DFT results

chromium carbide (Cr2C) (Pnnm, no. 58) was studied in DFT-r2SCAN, where its d ln μ/d ln V of the magnetic moment μ equals 2.48 and its bulk modulus of elasticity equals 124 GPa.
The Mössbauer signal from 193Ir nuclei in VRu2Ir6 intermetallic (C2/m, no. 12) was studied in DFT-r2SCAN, where its average Mössbauer isomer shift (IS) referenced to iridium metal equals 0.57 mm/s.
Within DFT-r2SCAN, MoRu3 intermetallic (Pmmn, no. 59) is found to have a shear modulus of 171 GPa, a modulus of elasticity of 436 GPa, a Poisson's ratio of 0.27, a ρ of 11.9 g/cm3, a bulk modulus of elasticity of 320 GPa and a universal elastic anisotropy index of 0.03.
Within r²SCAN+U, Ba3MnO9Sb2 (P-3m1, no. 164) is found to have a shear modulus of 80.6 GPa, a modulus of elasticity of 202 GPa, a Poisson's ratio of 0.25, a ρ of 6.76 g/cm3, a bulk modulus of elasticity of 137 GPa and a universal elastic anisotropy index of 0.13.
SrAu3Zn2 (Cmcm) was studied in DFT-r2SCAN, where its lightness in the CIE L*a*b* color space equals 87, its CIELAB a* equals -4, its colour coordinate b* equals 6 and its chroma in the CIE L*a*b* colour space equals 7.
Within DFT-r2SCAN, Sc3Ru2In3 intermetallic (P-62m, no. 189) is found to have an ε_2^inter(3 eV) of 15 and an ε_2^inter(5 eV) of 8.1.
AgAu2Mg2Sc2Zn (P-4m2, no. 115) was studied in DFT-r2SCAN, where its ε_2^inter(0.5 eV) equals 93, its ε_2^inter(0.75 eV) equals 48, its ε_2^inter(1 eV) equals 34, its ε_2^inter(1.25 eV) equals 18, its ε_2^inter(1.5 eV) equals 11 and its ε_2^inter(2 eV) equals 7.7.
Within DFT-r2SCAN, CaPd6Au2 intermetallic (P42/mnm, no. 136) is found to have a R(450 nm) of 50 %, a R(550 nm) of 55 %, a R(633 nm) of 58 % and a R(650 nm) of 58 %.
Within DFT-r2SCAN, MnAu5Bi intermetallic (P4/mmm, no. 123) is found to have an EFG V_zz (Mn) of -0.32 ×10²¹ V/m², a manganese electric field gradient (EFG) asymmetry parameter of 0.85, an abs(C_Q) for Mn of 2.52 MHz, a highest zero-field quadrupole resonance frequency of the Mn nuclei of 0.683 MHz, an EFG V_zz (Bi) of 11.4 ×10²¹ V/m² and a bismuth electric field gradient (EFG) asymmetry parameter of 0.22.
Within r²SCAN+rVV10, barium copper protactinium selenide (Ba2Cu2PaSe5) (C2/m, no. 12) is found to have an electron effective mass of 0.66 m_0.
Heusler Ru2MnGa (Fm-3m) was studied in DFT-r2SCAN, where its shear modulus equals 132 GPa, its modulus of elasticity equals 331 GPa, its Poisson's ratio equals 0.25, its ρ equals 10.3 g/cm3, its bulk modulus of elasticity equals 225 GPa and its universal elastic anisotropy index equals 0.42.
Within r²SCAN + SOC, aluminum telluride (AlTe) (P-3m1, no. 164) is found to have a r²SCAN energy gap with spin-orbit interaction of 1.12 eV.
Within r²SCAN+rVV10, C9H7BrCuN3O2 (P-1, no. 2) is found to have a N 2p orbital occupancy per atom of 3.0, an occupied N 2p band center relative to the valence band maximum of -6.17 eV, a H 1s orbital occupancy per atom of 0.6, an occupied H 1s band center relative to the valence band maximum of -7.80 eV, a Br 4p orbital occupancy per atom of 5.6 and an occupied Br 4p band center relative to the valence band maximum of -3.49 eV.
Within r²SCAN+rVV10, C10H13N5O4 (P21, no. 4) is found to have a mean Bader effective charge Q_B of C of 0.78 e, a mean Bader effective charge Q_B of H of 0.26 e, a mean Bader effective charge Q_B of O of -1.17 e and a mean Bader effective charge Q_B of N of -1.31 e.
La2Ni2Pd intermetallic (P4/mbm, no. 127) was studied in DFT-r2SCAN, where its ε_2^inter(3 eV) equals 14 and its ε_2^inter(5 eV) equals 8.5.
Within DFT-r2SCAN, lithium calcium plutonium sulfide (LiCa2PuS4) (P2/m, no. 10) is found to have an energy above the hull (EAH) of 35 meV atom⁻¹, an E_coh of 4.76 eV/atom, a ρ of 4.24 g/cm3 and a spin-orbit-corrected formation energy per atom of -2.147 eV/atom.